Relaxed structures from a DFT study of C on N's site next to Si on B's site in BN (P63/mmc); at the measured lattice

They can include metastable forms, forms that only their symmetry keeps from distorting, and reference structures, such as a clean host or a free molecule. Many lattices were held, and may come from another functional. Learned potentials proposed many of the starting structures, and made any amorphous part.

A supercell with the defect (83 B, 1 C, 83 N and 1 Si atoms, charge +1, net moment 1 μB), relaxed in HSE06:
168
Lattice="-8.764 6.5056 -6.661 -8.764 6.5056 6.661 8.764 6.5056 -6.661" pbc="T T T"
N -1.28 13.82 -11.697
B -1.329 12.398 -11.564
C 0.004 11.757 -11.274
N 0.002 10.093 -8.757
B 0.001 11.593 -8.457
B -1.292 9.354 -8.437
B 1.295 9.354 -8.436
N -1.249 12.271 -8.36
B -6.262 9.378 -8.328
B -3.767 9.374 -8.319
B 3.769 9.375 -8.318
N -5.007 10.102 -8.322
N -2.502 10.101 -8.346
N 2.505 10.101 -8.345
B -5.01 11.547 -8.325
B -2.51 11.552 -8.347
N -6.258 12.27 -8.324
N -3.752 12.27 -8.327
B -6.259 13.716 -8.316
B -3.756 13.719 -8.324
B -1.252 13.729 -8.33
N -5.005 14.438 -8.319
N -2.502 14.441 -8.324
B -5.008 15.885 -8.315
N -6.259 16.607 -8.303
N -3.728 5.103 -5.022
N -1.24 5.102 -5.017
N 1.248 5.102 -5.017
N 3.736 5.103 -5.022
B -4.968 5.832 -5.008
B -2.483 5.828 -5.02
B 0.004 5.826 -5.013
B 2.491 5.827 -5.02
B 4.976 5.832 -5.009
N -7.476 7.314 -5.036
N -4.985 7.278 -5.034
N -2.489 7.272 -5.021
N 0.004 7.271 -5.015
N 2.497 7.272 -5.021
N 4.993 7.278 -5.034
B -8.76 8.009 -5.038
B -6.226 8.023 -5.047
B -3.735 7.997 -5.028
B -1.242 7.995 -5.015
B 1.25 7.995 -5.015
B 3.743 7.997 -5.028
B 6.234 8.023 -5.047
N -8.76 9.447 -5.043
N -3.739 9.441 -5.03
N -1.243 9.44 -5.024
N 1.251 9.44 -5.024
N 3.747 9.44 -5.03
N -6.24 9.458 -5.047
B -10.018 10.166 -5.039
B -7.502 10.166 -5.039
B -4.986 10.166 -5.037
B -2.492 10.163 -5.022
B 0.004 10.163 -5.012
B 2.5 10.163 -5.022
N -10.016 11.607 -5.016
N -7.504 11.607 -5.016
N -4.988 11.604 -5.036
N -2.491 11.606 -5.025
N 0.004 11.606 -5.022
B -8.76 12.324 -4.974
B -6.24 12.312 -5.027
B -3.739 12.328 -5.028
B -1.244 12.33 -5.018
N -6.23 13.75 -5.003
N -3.736 13.772 -5.026
N -1.243 13.773 -5.021
B -4.982 14.488 -5.008
B -2.488 14.498 -5.024
N -4.967 15.938 -5.001
N -6.215 5.107 -4.926
N 6.223 5.107 -4.927
B -7.427 5.893 -4.903
N -8.76 13.77 -4.863
B -6.193 16.661 -4.857
B -10.053 14.447 -4.843
B -7.467 14.447 -4.842
N -10.139 15.866 -4.614
N -7.381 15.866 -4.612
Si -8.76 16.62 -4.037
B -2.499 2.872 -1.667
B 0.001 2.873 -1.672
N -3.754 3.596 -1.66
N -1.25 3.596 -1.672
N 1.253 3.596 -1.672
B -6.251 5.047 -1.685
B -3.751 5.042 -1.663
B -1.25 5.041 -1.666
B 1.253 5.042 -1.667
N -7.512 5.765 -1.698
N -5.009 5.764 -1.666
N -2.503 5.764 -1.663
N 0.001 5.764 -1.661
B -7.51 7.224 -1.669
B -5.005 7.214 -1.663
B -2.502 7.21 -1.655
N -8.763 7.937 -1.673
N -6.259 7.935 -1.663
N -3.756 7.933 -1.658
B -11.268 9.384 -1.664
B -8.763 9.386 -1.67
B -6.257 9.384 -1.664
B -3.753 9.379 -1.654
N -12.519 10.102 -1.661
N -10.015 10.105 -1.668
N -7.51 10.105 -1.668
N -5.006 10.103 -1.661
B -12.523 11.547 -1.656
B -10.017 11.548 -1.66
B -7.508 11.548 -1.66
B -5.002 11.547 -1.657
N -13.772 12.27 -1.655
N -11.268 12.271 -1.654
N -8.763 12.274 -1.66
N -6.257 12.271 -1.654
N -3.753 12.27 -1.656
B -13.777 13.714 -1.659
B -11.278 13.709 -1.653
B -8.763 13.708 -1.674
B -6.247 13.709 -1.653
B -3.748 13.714 -1.659
B -1.249 13.715 -1.66
N -15.024 14.439 -1.665
N -12.521 14.439 -1.657
N -10.016 14.439 -1.68
N -7.509 14.439 -1.679
N -5.004 14.439 -1.657
N -2.501 14.439 -1.665
B 0.001 7.21 -1.649
N -1.251 7.933 -1.642
N 1.254 7.933 -1.642
B -1.25 9.378 -1.638
B 1.253 9.378 -1.638
N -2.502 10.101 -1.642
N 0.001 10.101 -1.63
B -15.025 11.546 -1.648
B -2.5 11.546 -1.649
B 0.001 11.546 -1.641
N -1.25 12.269 -1.647
N -2.516 2.952 1.614
B -3.77 3.661 1.624
N -6.265 5.101 1.636
N -3.769 5.099 1.625
B -7.512 5.824 1.643
B -5.017 5.823 1.633
B -2.516 5.806 1.634
N -7.513 7.268 1.641
N -5.02 7.266 1.635
B -8.76 7.992 1.644
B -6.268 7.992 1.637
N -11.248 9.437 1.632
N -8.76 9.437 1.643
N -6.272 9.436 1.632
B -12.487 10.163 1.635
B -10.003 10.162 1.641
B -7.517 10.162 1.641
B -5.033 10.163 1.635
N -2.526 7.244 1.658
B -3.774 7.983 1.653
N -3.789 9.433 1.659
B -2.563 10.155 1.803
N -7.511 5.764 5.015
B -7.512 7.209 5.001
N -8.763 7.933 4.996
